crystal & system & method & remark & thermochemical reaction threshold ΔE(0 K) [eV] \\
\hline
the gas-phase dissociative ionization e⁻ + ZnMe(NEt2) → Zn(NEt2) + CH3⁺ + 2 e⁻ & - & B2GP-PLYP-D3(BJ)//ωB97X-D3(BJ) & not checked against measurements & 12.98 \\
gas-phase dissociative electron attachment e⁻ + (SiMe2OMe)2O → CH3OSi(CH3)OSi(CH3)2OCH3⁻ + CH3 & parent molecule: 1,3-dimethoxytetramethyldisiloxane & ωB97M-V//ωB97X-D3(BJ) & not checked against measurements & 2.77 \\
the gas-phase ion-pair formation e⁻ + C2F5 → CF3CF⁺ + F⁻ + e⁻ & parent molecule: pentafluoroethyl radical & ωB97M-V//ωB97X-D3(BJ) & not checked against measurements & 11.76 \\
gas-phase ion-pair formation e⁻ + PH2(iPr) → PH(iPr)⁺ (rearranged) + H⁻ + e⁻ & - & PBE0-D3(BJ)//ωB97X-D3(BJ) & not checked against measurements & 10.45 \\
ionizing collision of an electron with a free InCl$_{2}$I molecule producing InClI + Cl⁺ + 2e & - & PBE0-D3(BJ)//ωB97X-D3(BJ) & not checked against measurements & 16.53 \\
Br⁻ + FeBr⁺ ion-pair channel of gas-phase FeBr$_{2}$ under electron impact & - & B2GP-PLYP-D3(BJ)//ωB97X-D3(BJ) & not checked against measurements & 8.66 \\
the gas-phase dissociative electron attachment e⁻ + AlCl3(SMe2) → AlCl2(SMe2)⁻ (as loosely held pieces) + Cl & - & PBE0-D3(BJ)//ωB97X-D3(BJ) & not checked against measurements & 3.59 \\
gas-phase dissociative ionization e⁻ + Si(GeH3)(OMe)3 → Si(GeH3)(OMe)2⁺ + OCH3 + 2 e⁻ & - & r2SCAN-D4//ωB97X-D3(BJ) & not checked against measurements & 10.82 \\
gas-phase dissociative ionization e⁻ + TeMe(NHMe) → Te(NHMe)⁺ + CH3 + 2 e⁻ & - & B2GP-PLYP-D3(BJ)//ωB97X-D3(BJ) & not checked against measurements; a ground state's spin is unsure & 9.76 \\
gas-phase dissociative electron attachment e⁻ + RhCp(C2Me2)(CO) → RhCp(C2Me2)⁻ + CO & C2Me2: 2-butyne & PBE0-D3(BJ)//ωB97X-D3(BJ) & not checked against measurements & 0.78 \\
gas-phase dissociative ionization e⁻ + Si(NMe2)2 → Si(NMe2) + NMe2⁺ + 2 e⁻ & - & ωB97M-V//ωB97X-D3(BJ) & not checked against measurements; a ground state's spin is unsure; the ion is taken intact, though it has a lower isomer & 12.42 \\
the gas-phase dissociative ionization e⁻ + iBu → iPr + CH2⁺ + 2 e⁻ & parent molecule: isobutyl radical & CCSD(T)//ωB97X-D3(BJ) & not checked against measurements & 14.43 \\
the gas-phase dissociative electron attachment e⁻ + AlCl(NMe2) → Al(NMe2) + Cl⁻ & - & r2SCAN-D4//ωB97X-D3(BJ) & not checked against measurements & 0.06 \\
the gas-phase dissociative electron attachment e⁻ + InFI → InI + F⁻ & - & r2SCAN-D4//ωB97X-D3(BJ) & not checked against measurements & -0.22 \\
NF⁺ + NF + 2e⁻ channel in electron ionization of gaseous N$_{2}$F$_{2}$ & parent molecule: difluorodiazene & CCSD(T)//ωB97X-D3(BJ) & - & 16.13 \\
the gas-phase dissociative electron attachment e⁻ + W(CO)5(NH3) → W(CO)4(NH3)⁻ + CO & - & B2GP-PLYP-D3(BJ)//ωB97X-D3(BJ) & not checked against measurements & 0.65 \\
dissociation of an isolated SiH$_{2}$(OH) molecule into SiH(OH) and H⁻ upon capture of a free electron & - & r2SCAN-D4//ωB97X-D3(BJ) & not checked against measurements & 1.93 \\
the gas-phase ion-pair formation e⁻ + B(SH)2 → B(SH)⁺ + SH⁻ + e⁻ & - & PBE0-D3(BJ)//ωB97X-D3(BJ) & not checked against measurements & 10.49 \\
the gas-phase dissociative ionization e⁻ + PdCp(OH) → PdCp⁺ + OH + 2 e⁻ & - & B2GP-PLYP-D3(BJ)//ωB97X-D3(BJ) & not checked against measurements; a ground state's spin is unsure & 9.46 \\
gas-phase dissociative ionization e⁻ + Se(SiMe3)F → Se(SiMe3)⁺ + F + 2 e⁻ & - & B2GP-PLYP-D3(BJ)//ωB97X-D3(BJ) & not checked against measurements & 11.64 \\
dissociation of an isolated SiH$_{2}$ClBr molecule into SiH$_{2}$Br and Cl⁻ upon capture of a free electron & - & r2SCAN-D4//ωB97X-D3(BJ) & not checked against measurements & 0.98 \\
the gas-phase dissociative ionization e⁻ + GeHEt2 → GeHEt⁺ + C2H5 + 2 e⁻ & - & CCSD(T)//ωB97X-D3(BJ) & not checked against measurements & 10.26 \\
the gas-phase dissociative electron attachment e⁻ + GaMe(NMe2)2 → Ga(NMe2)2 + CH3⁻ & - & r2SCAN-D4//ωB97X-D3(BJ) & not checked against measurements & 3.11 \\
dissociation of an isolated MoOClBr molecule into MoClBr and O⁻ upon capture of a free electron & - & ωB97M-V//ωB97X-D3(BJ) & not checked against measurements; unsure, as CCSD(T) disagrees & 5.04 \\